DFT results

1. BaNiO3 [P63mc], +1.6% [1-100] uniaxial strain: MACE-MPA-0 (machine-learned potential) energy difference ΔE with respect to the unstrained lattice 1.574 meV atom⁻¹, applied uniaxial stress (σ > 0 for tension) 2.341 GPa
2. BaCa2P2 [P-3m1], +3% [11-20] uniaxial strain: MACE-MPA-0 (machine-learned potential) energy difference ΔE with respect to the unstrained lattice 4.199 meV atom⁻¹, applied uniaxial stress (σ > 0 for tension) 1.479 GPa
3. LiBiS2 [R-3m], (0001)-plane biaxial strain: +1.5%, cell clamped out of plane: r²SCAN energy difference ΔE with respect to the unstrained lattice 3.637 meV atom⁻¹, average in-plane stress (tensile positive) 1.843 GPa
4. SiC [Imm2], +0.8% equibiaxial strain in (100): GFN1-xTB (tight binding) energy difference ΔE with respect to the unstrained lattice 2.118 meV atom⁻¹, average in-plane stress (tensile positive) 3.615 GPa
5. Ga4NP2As [I-42m], strained +1.8% in shear between [110] and [001]: r²SCAN+rVV10 energy difference ΔE with respect to the unstrained lattice 1.517 meV atom⁻¹, stress in shear 1.504 GPa
6. Sc3Te2Se [P-3m1], -4.5% [0001] uniaxial strain: MACE-MPA-0 (machine-learned potential) energy difference ΔE with respect to the unstrained lattice 8.140 meV atom⁻¹, applied uniaxial stress (σ > 0 for tension) -2.385 GPa
7. Nb2V3Fe [R-3m], (0001)-plane biaxial strain: +3%, cell clamped out of plane: HSE energy difference ΔE with respect to the unstrained lattice 35.96 meV atom⁻¹, average in-plane stress (tensile positive) 12.70 GPa
8. HfZrO4 [Pc], +0.5% equibiaxial strain in (001): PET-OMat-S+D3(BJ) (machine-learned potential) energy difference ΔE with respect to the unstrained lattice 0.752 meV atom⁻¹, average in-plane stress (tensile positive) 2.123 GPa
9. Ge2SeTe [R3m], +1% biaxial strain in the (0001) plane: r²SCAN+rVV10 energy difference ΔE with respect to the unstrained lattice 1.351 meV atom⁻¹, average in-plane stress (tensile positive) 0.846 GPa
10. CrMn2Ni [P4/mmm], -0.75% uniaxial strain along [100]: PET-OMat-S (machine-learned potential) energy difference ΔE with respect to the unstrained lattice 0.069 meV atom⁻¹, applied uniaxial stress (σ > 0 for tension) -0.239 GPa
11. Al5PBi2Sb2 [R3m], +1.6% equibiaxial strain in (0001): GAM energy difference ΔE with respect to the unstrained lattice 4.387 meV atom⁻¹, average in-plane stress (tensile positive) 1.474 GPa
12. orthorhombic BaSi2 [Pnma], -1.6% equibiaxial strain in (010): r²SCAN energy difference ΔE with respect to the unstrained lattice 3.158 meV atom⁻¹, average in-plane stress (tensile positive) -1.111 GPa
13. stannite CuMn2InSe4, -2.25% equibiaxial strain in (001): SevenNet-0 (machine-learned potential) energy difference ΔE with respect to the unstrained lattice 3.134 meV atom⁻¹, average in-plane stress (tensile positive) -0.915 GPa
14. Sr2TaNO3 [Cmcm], -2.4% equibiaxial strain in (010): GGA-PBEsol (remark: doubtful: two programs disagree under PBEsol) energy difference ΔE with respect to the unstrained lattice 14.35 meV atom⁻¹
15. InSn [P4/mmm], -2% uniaxial strain along [100]: GGA-PBEsol (remark: doubtful: the k-mesh, or the interpolation on it, may be too coarse) energy difference ΔE with respect to the unstrained lattice 2.786 meV atom⁻¹, applied uniaxial stress (σ > 0 for tension) -1.773 GPa
16. RuPd5 [P-62m], -1.5% [11-20] uniaxial strain: r²SCAN+rVV10 energy difference ΔE with respect to the unstrained lattice 2.126 meV atom⁻¹, applied uniaxial stress (σ > 0 for tension) -3.051 GPa